First-principles data

tetragonal Cd2HgS2Se (space group I-4m2) was studied in PBE0@PBE, where its calculated band gap equals 1.83 eV.
hexagonal La2O3 (space group P-3m1) (at 4 GPa) was studied in DFT-PBEsol, where its calculated band gap equals 3.79 eV. Measurements on La2O3 (P-3m1) at ambient pressure find a band gap of 5.4 eV.
Within PBEsol+D3(BJ), orthorhombic distrontium germanide (Sr2Ge) (space group Pnma) is found to have a calculated band gap of 0.34 eV.
tetragonal TaSi2C3 (space group I-4m2) (with the lattice vectors of TiSi2C3) was studied in DFT (LDA), where its calculated band gap equals 0.00 eV.
AlBN2 (space group P-4m2) (+3% biaxial strain in the (001) plane) was studied in HSE06@PBE, where its calculated band gap equals 4.21 eV.
Within GW (G0W0 from PBEsol), rock-salt magnesium oxide ((110) biaxial strain, ε_∥ = +2%, ε_⊥ = 0) is found to have a calculated band gap of 6.69 eV. Experiment gives unstrained MgO (rocksalt, Fm-3m) a band gap of 7.5 eV (approximate value).
trigonal HgAs2O6 (space group P-31m) was studied in DFT-PBEsol (remark: doubtful), where its calculated band gap equals 0.76 eV.
Within DFT-HSE06, alpha-CsCl (space group Pm-3m) (at 3 GPa) is found to have a calculated band gap of 6.41 eV. In the lab, CsCl (Pm-3m) at ambient pressure shows a band gap of 8.2 eV.
tetragonal GaBP2 (space group P-4m2) was studied in DFT-HSE06, where its calculated band gap equals 1.09 eV.
Within GW (G0W0 from PBE), trigonal GaAlBAs3 (space group P3m1) (biaxial ε_∥ = +1%, (11-20) plane) is found to have a calculated band gap of 0.76 eV.
Within DFT-PBE, trigonal PdCuSnSb (space group P3m1) (with the lattice vectors of PdAuSnSb) is found to have a calculated band gap of 0.00 eV.
zinc-blende AlP (space group F-43m) (+0.5% biaxial strain in the (001) plane) was studied in DFT-HSE06, where its calculated band gap equals 2.31 eV. Experimentally, unstrained AlP (zincblende, F-43m) has a band gap of 2.45 eV (298 K, indirect).